Calculated properties

Task: estimate the r2SCAN+rVV10 with HSE06 band edges result for MgTe₂(110) on tetragonal BaTiO₃(110).
Answer: valence offset (film less substrate) 2.34 eV and conduction offset (film less substrate) 0.80 eV

Q: What does r2SCAN+rVV10 with HSE06 band edges give for R-3c IrF3(01-12) on F-43m BeSe(110)?
A: The valence offset (film less substrate) is -0.26 eV and the conduction offset (film less substrate) is -0.36 eV.

Task: estimate the r2SCAN+rVV10 with HSE06 band edges result for Sr₃SiO₅(101) on c-BN(110).
Answer: valence offset (film less substrate) 0.00 eV and conduction offset (film less substrate) -0.18 eV

Task: estimate the r2SCAN+rVV10 with HSE06 band edges result for SnO₂(101) on Ba₃W₂O₉(11-20).
Answer: valence offset (film less substrate) -0.45 eV and conduction offset (film less substrate) -2.52 eV